Calculations on SiCl4* → SiCl3* + Cl* on Ru/Si-terminated CsCl-type RuSi(110) with 14.4 Si/nm² preadsorbed (0.97 nm² cell) with harmonic transition-state theory on rev-vdW-DF2 (remark: this method missed its lab check on clean surfaces' barriers; DFT didn't follow the whole path) yield a log10 k_fwd (s⁻¹) at 200 °C of 3.6, a log10 k_fwd (s⁻¹) at 300 °C of 5.1, a log10 k_fwd (s⁻¹) at 400 °C of 6.2 and a log₁₀ of the surface reaction probability per collision from the gas phase at 300 °C of -7.3. Calculations on the (Lu(Hf) + W(Hf)) complex in monoclinic HfO2 (charge +1, atom: Lu with 7 O at 2.13 to 2.35 Å, part of the defect) with DFT-r2SCAN yield a net Bader charge on Lu in the ground state of 2.21 e. Calculations on the band of the bend of OH bonded to Ga and In (the higher in wavenumber of 2 such; one mode per cell) at the reacting site before the step O-H* + O-HfCl3* → (O)2HfCl2* + HCl (earlier: HfCl4 binds at O-H and loses Cl as HCl) on a-InGaZnO4 with 6.9 surface OH sites per nm² (1.2 nm² cell) with DFT-PBEsol (remark: such values missed their lab check in r2SCAN+rVV10; one small patch, and a learned potential made the glass) yield a harmonic frequency of 824 1/cm. Calculations on Ru(EtCp)2 adsorbed on θ-TaN(0001), with a full layer of NH in the places of the next N (coverage 1.12 per nm², intact) with rev-vdW-DF2 (remark: not checked against measurements; an idealized termination) yield an adsorption energy (negative if bound) of -0.89 eV. With rev-vdW-DF2, we obtain for SiH3SiHSiH3 adsorbed on Si-terminated C54-TiSi2(111) precovered with 3.9 (Cp) per nm² (1.82 nm² cell) (remark: the layer rearranges into a higher form than its reference, and a lower one may exist; the layer has a lower arrangement that the search missed) a Bader charge on the adsorbate (net) of -0.75 e, a change in surface work function after adsorption of -0.04 eV and an ω_max of the adsorbate (harmonic) of 2217 1/cm. With HSE06 on r²SCAN geometries, we obtain for an In atom (neighbours O at 2.14, 2.14, 2.15, 2.15 and 2.19 Å; nearest metal Ga at 3.02 Å; 7.16 Å from the defect) at an O vacancy holding one H (charge 0; as H on metal; the missing O was bonded to 1 In and 2 Ga; nearest metals Ga at 1.8 Å, In at 2.1 Å, Ga at 2.8 Å, In at 3.5 Å and Ga at 3.7 Å) in amorphous In-Ga mixed oxide with a molar In-to-Ga ratio of 1:1 (remark: a learned potential made the glass; it may ionize in a larger cell; this form is never the stable one in HSE06) a s-like net spin within the atom's PAW radius of 0.003 electrons, an atomic p spin population (PAW sphere) of 0.001 electrons and a local d spin magnetization in the PAW sphere of 0.000 electrons. With DFT-HSE06, we obtain for In-for-S substitution in a freestanding 1T-phase SnS2 monolayer (remark: the same atoms are lower as another defect; such sites, shapes and spins missed their lab check) a net spin magnetic moment (q = +1) of 0.0 μB, a nearest-neighbor distance of the In atom (to S) in the +1 charge state of 2.85 Å, a vertical height of In above the outermost atomic layer of the monolayer, charge state +1 of 1.82 Å, a Bader (QTAIM) charge of the In atom, q = +1 of 0.72 e, a net spin magnetic moment (q = 0) of 1 μB and a nearest-neighbor distance of the In atom (to S) in the 0 charge state of 2.92 Å. Calculations on the (Al(Si) + C(i)) complex in 4H-SiC (4H polytype, charge +3, Cs symmetry) with PBEsol at r²SCAN's lattice (remark: further local modes may be missing) yield an average C–C bond length over 2 bonds to the defect C of 1.344 Å and a mean separation of the defect's aluminum atom from 2 neighbouring carbon atoms of 1.870 Å. Calculations on Ga on Si's site next to Pt on Si's site in diamond cubic Si (space group Fd-3m) (charge -1, atom: Si with 3 Si at 2.32 to 2.36 Å and 1 Pt at 2.33 Å, 2.3 Å from the defect) with PBEsol ΔSCF on r²SCAN geometries (remark: such values missed their lab check; the ground state's spin is unsure; one k-point can split like atoms by about 0.3 eV; the frozen core may make Si's shifts 10 to 20% too large) yield a binding-energy shift of the Si 2p photoemission peak from its position in the defect-free material of -0.86 eV. Calculations on tin diffusion along the Σ5 (310)[001] symmetric tilt grain boundary in fcc rhodium with DFT-r2SCAN (remark: this method missed its lab check) yield a Sn_Rh–V_Rh pair migration barrier along [001] of 1.37 eV, a Sn_Rh–V_Rh pair migration barrier along [1-30] of 1.39 eV and an Em^[001] (Sn interstitial/interstitialcy) of 1.44 eV. With RPBE//rev-vdW-DF2, we obtain for N2H4* dissociation to 2 NH2* on the Mo(110) surface covered with 1.7 C6H6 per nm² (1.75 nm² cell) an activation barrier relative to the adsorbed reactant of 0.22 eV and a reverse activation energy relative to the separately adsorbed products of 2.77 eV. Calculations on the second intermediate in the aqueous cleavage of the Si-N bond of Si(OSi(OH)3)(OH)2-NHSiH3 (a cluster model of nitride with silica on it) by OH⁻ with N(CH3)4⁺ (3 further explicit waters, etchant at 1 mol/L, its parts already together, associative path; at this point: adduct) with B3LYP-D4/C-PCM yield a distance between the central Si and the leaving N of 2.056 Å.